Computed values

| crystal | symmetry | theory | result |
|---|---|---|---|
| Ag5IrMg6 | Immm | r2SCAN | electrons per atom (filled shells, Ir 5d) 8.8; band centre from the Fermi level (filled shells, Ir 5d) -2.15 eV; electrons per atom (filled shells, Ag 4d) 9.9; band centre from the Fermi level (filled shells, Ag 4d) -5.40 eV |
| La3Ni4Ge4 | Immm | r2SCAN | electrons per atom (filled shells, Ge 4s) 1.4; band centre from the Fermi level (filled shells, Ge 4s) -8.72 eV; electrons per atom (filled shells, Ge 4p) 3.1; band centre from the Fermi level (filled shells, Ge 4p) -2.73 eV |
| Cu4BaO4 | P4/nbm | r2SCAN+U | electrons per atom (filled shells, Ba 5p) 5.9; band centre from the Fermi level (filled shells, Ba 5p) -10.47 eV; electrons per atom (filled shells, Cu 3d) 9.5; band centre from the Fermi level (filled shells, Cu 3d) -3.34 eV; electrons per atom (filled shells, O 2p) 5.2; band centre from the Fermi level (filled shells, O 2p) -2.75 eV |
| VFeCoIr | Pmmm | r2SCAN | electrons per atom (filled shells, Ir 5d) 8.1; band centre from the Fermi level (filled shells, Ir 5d) -3.59 eV |